DFT results

According to r2SCAN meta-GGA, intermetallic La5CuGa4 (P4/mmm, tetragonal) has a number of 4s electrons per gallium atom in filled states of 1.2, a DOS-weighted average of E − EF over occupied Ga 4s states of -5.85 eV, a number of 4p electrons per gallium atom in filled states of 1.9 and a DOS-weighted average of E − EF over occupied Ga 4p states of -1.39 eV. According to r2SCAN meta-GGA, the strontium calcium hafnium oxide SrCa3Hf4O12 (Pm, monoclinic) has a number of 5d electrons per hafnium atom in filled states of 1.8, an occupied Hf 5d band center relative to the valence band maximum of -2.67 eV, a number of 2p electrons per oxygen atom in filled states of 5.1 and an occupied O 2p band center relative to the valence band maximum of -1.61 eV. At the r²SCAN+U level, the potassium plutonium vanadium oxide K3PuV2O8 (C2/m, monoclinic) shows a number of 3p electrons per potassium atom in filled states of 6.0, an occupied K 3p band center relative to the valence band maximum of -13.89 eV, a number of 6d electrons per plutonium atom in filled states of 1.1, an occupied Pu 6d band center relative to the valence band maximum of -4.94 eV, a number of 5f electrons per plutonium atom in filled states of 5.2 and an occupied Pu 5f band center relative to the valence band maximum of -0.64 eV. At the r2SCAN meta-GGA level, iridium (Ir) (R-3m, rhombohedral) shows a number of 5d electrons per iridium atom in filled states of 7.8 and a DOS-weighted average of E − EF over occupied Ir 5d states of -4.06 eV. At the r2SCAN meta-GGA level, the thorium iron hydride Th2Fe17H3 (R-3m, rhombohedral) shows a number of 6d electrons per thorium atom in filled states of 3.2, a DOS-weighted average of E − EF over occupied Th 6d states of -2.78 eV, a number of 5f electrons per thorium atom in filled states of 0.6, a DOS-weighted average of E − EF over occupied Th 5f states of -1.67 eV, a number of 3d electrons per iron atom in filled states of 6.7 and a DOS-weighted average of E − EF over occupied Fe 3d states of -2.48 eV. According to r²SCAN+rVV10, C12H11N3O3 (P-1, triclinic) has a number of 2p electrons per carbon atom in filled states of 2.7, an occupied C 2p band center relative to the valence band maximum of -4.61 eV, a number of 1s electrons per hydrogen atom in filled states of 0.7, an occupied H 1s band center relative to the valence band maximum of -5.10 eV, a number of 2p electrons per oxygen atom in filled states of 4.5 and an occupied O 2p band center relative to the valence band maximum of -3.11 eV. According to r2SCAN meta-GGA, Cu3Te2 (P21/m) has a number of 3d electrons per copper atom in filled states of 9.8, a DOS-weighted average of E − EF over occupied Cu 3d states of -2.99 eV, a number of 5s electrons per tellurium atom in filled states of 1.9, a DOS-weighted average of E − EF over occupied Te 5s states of -11.80 eV, a number of 5p electrons per tellurium atom in filled states of 4.6 and a DOS-weighted average of E − EF over occupied Te 5p states of -3.57 eV. According to r²SCAN+rVV10, the lithium palladium chloride LiPdCl4 (P-1, triclinic) has a number of 4d electrons per palladium atom in filled states of 8.4, an occupied Pd 4d band center relative to the valence band maximum of -3.21 eV, a number of 3p electrons per chlorine atom in filled states of 5.4 and an occupied Cl 3p band center relative to the valence band maximum of -2.56 eV. According to r2SCAN meta-GGA, Sr3GeO5 (P4/ncc, tetragonal) has a number of 4s electrons per germanium atom in filled states of 0.5, an occupied Ge 4s band center relative to the valence band maximum of -7.04 eV, a number of 4p electrons per germanium atom in filled states of 1.0, an occupied Ge 4p band center relative to the valence band maximum of -4.28 eV, a number of 2p electrons per oxygen atom in filled states of 5.2 and an occupied O 2p band center relative to the valence band maximum of -2.20 eV. At the r²SCAN+rVV10 level, CsYSeS (P-3m1, trigonal) shows a number of 5p electrons per cesium atom in filled states of 6.0, an occupied Cs 5p band center relative to the valence band maximum of -8.37 eV, a number of 4d electrons per yttrium atom in filled states of 1.7, a number of 4p electrons per selenium atom in filled states of 4.9, an occupied Se 4p band center relative to the valence band maximum of -1.53 eV and a number of 3p electrons per sulfur atom in filled states of 5.0. According to r2SCAN meta-GGA, intermetallic LaIn2Ga2 (I4/mmm, tetragonal) has a number of 5d electrons per lanthanum atom in filled states of 2.1, a DOS-weighted average of E − EF over occupied La 5d states of -2.25 eV, a number of 4f electrons per lanthanum atom in filled states of 0.2, a DOS-weighted average of E − EF over occupied La 4f states of -1.18 eV, a number of 5s electrons per indium atom in filled states of 1.0 and a DOS-weighted average of E − EF over occupied In 5s states of -6.10 eV. According to r2SCAN meta-GGA, intermetallic La3Pt3In8 (C2/m, monoclinic) has a number of 5s electrons per indium atom in filled states of 1.1, a DOS-weighted average of E − EF over occupied In 5s states of -5.93 eV, a number of 5p electrons per indium atom in filled states of 2.0 and a DOS-weighted average of E − EF over occupied In 5p states of -3.06 eV.